Calculated properties

monoclinic Ga<sub>3</sub>AlO<sub>6</sub> (space group #8), point defect In<sub>Ga</sub> (site 3 of 3), site fraction 1/9
functional: DFT-r2SCAN
remark: doubtful: it includes the strain energy of another functional's geometry
energy of substitution: 1.62 eV

trigonal In<sub>3</sub>P<sub>2</sub>Sb (space group #156), point defect S<sub>Sb</sub>, site fraction 1/4
functional: WC
remark: doubtful: it includes the strain energy of another functional's geometry
energy of substitution: -0.71 eV

trigonal TiO<sub>2</sub> (space group #152), point defect Nb<sub>Ti</sub>, site fraction 1/9
functional: DFT-PBE
remark: doubtful: it includes the strain energy of another functional's geometry
energy of substitution: 2.13 eV

YRu2Si2 (space group I4/mmm), Ge substituting for Si, 1 in 10
functional: SevenNet-0 (machine-learned potential)
energy of substitution: 0.57 eV